DFT results

an orthorhombic PtNiSi2(010) slab [Pmc2_1] (17.6-Å-thick slab) was studied in PBEsol, where its density of states at the Fermi level equals 0.491 states/eV per atom. Within PBE, an alpha-MoSi2(110) slab [I4/mmm] (9.0-Å-thick slab) is found to have a density of states at the Fermi level of 0.354 states/eV per atom. cubic HfFeSe [F-43m] was studied in PBE, where its density of states at the Fermi level equals 0.085 states/eV per atom and its mean Fermi velocity equals 2.111 10⁵ m/s. trigonal TiCrSe2 [P-3m1] was studied in PBEsol, where its density of states at the Fermi level equals 0.846 states/eV per atom, its mean Fermi velocity equals 2.810 10⁵ m/s, its spin polarisation near the Fermi level equals -12.47 % and its largest spin moment on one atom equals 2.865 μB.